crystal, system, theory, remark, initial-state O 1s binding-energy shift (relative to its element's mean in the defect-free film) [eV], initial-state O 1s binding-energy shift (relative to the same atom without the defect) [eV]
amorphous InGaZnO4 of low density (4.75 g/cm³), "O atom (bonded to 1 In, 1 Ga and 1 Zn; 3.92 Å from the defect) (the lower in shift of 2 such) at interstitial H (charge +1; as a hydroxyl; nearest metals Zn at 2.5 Å, Ga at 2.6 Å, Zn at 2.6 Å, In at 2.6 Å and In at 2.8 Å)", r2SCAN, "not checked against measurements; a learned potential made the glass; without the cell's charged background, about 0.2 eV higher per unit of positive charge; with the core hole its sign may differ", -0.29, 0.06